DFT results

compound  space group  system  functional  result
trigonal AlRh2Si2  P-3m1, No. 164  -  GGA-PBEsol  volume 14.3 Å³/atom
trigonal TaHf2Se4Te2  P3m1, No. 156  uniaxially strained by +1% along [1-100]  HSEsol+SOC  calculated band gap 0.00 eV